{"formula": "Ir2Pd2Co3NiSi4", "sg": "Fmm2", "xc": "r2SCAN+rVV10", "formation energy [eV/atom]": -0.44}
{"formula": "In3GaN4", "sg": "P-4m2", "case": "neutral N interstitial, 32-atom cell", "xc": "HISS", "remark": "doubtful", "calculated widest gap near the Fermi level [eV]": 0.648}
{"formula": "Cu3AsTe4", "sg": "Pmn2_1", "case": "(010) surface plane, 14.3 Å thick film", "xc": "PBEsol", "density of states within about 0.2 eV of the Fermi level [states/eV per atom]": 0.500}
{"formula": "CdNiF4", "case": "thin film exposing the (010) face, thickness ≈ 10 Å, indexed as {110} in the underlying tetragonal cell, H substituted for the outermost F", "xc": "HSEsol", "net magnetic moment [μB/atom]": 0.33}
{"formula": "wurtzite indium mononitride", "sg": "P6_3mc", "lab value": "band gap 0.7 eV (300 K, direct)", "xc": "HSE06", "calculated widest gap near the Fermi level [eV]": 0.694, "calculated gap between filled and empty levels [eV]": 0.694}
{"formula": "La5RuSn2", "case": "thin film exposing the (010) face, approximately 12 Å thick, indexed in the unit cell of the ordered structure", "xc": "r2SCAN", "density of states within about 0.2 eV of the Fermi level [states/eV per atom]": 0.896}
{"formula": "CaTi2O4", "sg": "Cmcm", "xc": "PBEsol", "calculated band gap [eV]": 0.00}
{"formula": "ordered Mg0.5Zn0.5WN2", "sg": "Imm2", "xc": "PET-OMAD-S (machine-learned potential)", "volume [Å³/atom]": 9.7}
{"formula": "RuIrCu2Al8", "sg": "C222", "case": "substitutional lead impurity at the aluminum site (next to 11 Al, 2 Cu, 1 Ir and 1 Ru), 1/24 substitution", "xc": "optPBE-vdW", "remark": "doubtful: it includes the strain energy of another functional's geometry", "substitution energy [eV]": 1.36}
{"formula": "AuAg3", "sg": "C2/m", "xc": "HSE06", "density of states within about 0.2 eV of the Fermi level [states/eV per atom]": 0.205, "mean Fermi velocity [10⁵ m/s]": 14.51}
{"formula": "In2HfO5", "case": "(001) film, about 11 Å thick (on the ordered crystal's own axes)", "xc": "PBEsol", "electron affinity [eV]": 4.14}
{"formula": "KNi2Te2", "sg": "Fmmm", "xc": "PBEsol+DMFT", "calculated band gap [eV]": 0.00}
{"formula": "Zn4Se2TeS", "sg": "Pm", "xc": "AM05", "remark": "doubtful: it includes the strain energy of another functional's geometry", "energy of mixing from Zn2SeTe and Zn2SeS in the R3m structure [meV/atom]": 16.31}
{"formula": "K3NiO2", "sg": "P4_12_12", "case": "substitutional silver impurity at the nickel site, 1/4 substitution", "xc": "r2SCAN", "largest spin moment on one atom [μB]": 0.845}
{"formula": "RuCo2Ni", "sg": "P-6m2", "xc": "PBEsol+DMFT", "largest lasting moment of a d shell in the paramagnet [μB]": 0.664, "largest instantaneous moment of a d shell [μB]": 1.609}
{"formula": "vacancy-ordered double perovskite cesium hexachlorotellurate(IV)", "case": "(111) surface plane, 18.1 Å thick film", "xc": "r2SCAN", "surface energy [J/m2]": 0.08}